Simulation summary

When Ge on Ga's site in zinc-blende GaAs in F-43m (charge +1) is calculated with HSE06, the separation between the germanium atom and each of its 4 nearest arsenic atoms is 2.46 Å and the force constant k of the Ge–As stretch (4 nearest As atoms) is 6.6 eV/Å².